Simulation summary

HSE06 predicts that RbCaH2F (#123) has an atomic volume of 18.3 Å³ per atom.
SevenNet-l3i5 (machine-learned potential) predicts that CsNaZn2Sb2 (P-3m1) has an atomic volume of 31.3 Å³ per atom.